Computed values

| crystal | case | theory | remark | initial-state chemical shift of the Ga 1s binding energy from its mean in the defect-free film [eV] | initial-state Ga 1s core-level binding energy shift relative to the same atom in the defect-free structure [eV] |
|---|---|---|---|---|---|
| amorphous InGaZnO4 of low density (5.53 g/cm³) | Ga atom (bonded to 4 O; 2.61 Å from the defect) at interstitial H (charge -1; as a hydroxyl; nearest metals Zn at 2.4 Å, Ga at 2.4 Å, Ga at 2.5 Å, Ga at 2.6 Å and In at 2.7 Å) | r2SCAN | not checked against measurements; a learned potential made the glass; metals trap two of the electrons, and in HSE06 such forms are almost never as stable as charge +1; includes a lasting rearrangement of the glass; without the cell's charged background, about 0.2 eV higher per unit of positive charge; with the core hole its sign may differ | 0.49 | -0.04 |